Mg-Zn-In compound Mg3Zn2In, film with its surfaces parallel to the (110) planes, with a thickness of about 9 Å, orientation given in the ordered crystal's own axes by PBEsol (remark: doubtful) → average DOS within approximately ±0.2 eV of the Fermi level 0.475 states/eV per atom
Mg-In-Ga compound MgIn2Ga2 (P4/mbm, no. 127), (100)-oriented surface, d_slab = 10.8 Å by BEEF-vdW → average DOS within approximately ±0.2 eV of the Fermi level 0.436 states/eV per atom
Y-Pt-Ag compound YPtAg (Cmcm, no. 63), (010)-oriented surface, d_slab = 19.0 Å by BEEF-vdW → average DOS within approximately ±0.2 eV of the Fermi level 0.452 states/eV per atom
zirconium aluminum oxide Zr3Al2O (P4132, no. 213), (001)-oriented surface, d_slab = 7.3 Å by r²SCAN+rVV10 → average DOS within approximately ±0.2 eV of the Fermi level 0.624 states/eV per atom